{"formula": "Gd2YTe4", "sg": "P2/m, No. 10", "xc": "r2SCAN+rVV10", "magnetization M [μB per atom]": 0.00}
{"formula": "CsTc2F11", "sg": "Ibam, No. 72", "xc": "DFT-r2SCAN", "magnetization M [μB per atom]": 0.00}
{"formula": "GaPu3S6", "sg": "Cmc21", "xc": "DFT-r2SCAN", "magnetization M [μB per atom]": 1.50}
{"formula": "Sc8PtAu2", "sg": "C2/m, No. 12", "xc": "DFT-r2SCAN", "magnetization M [μB per atom]": 0.00}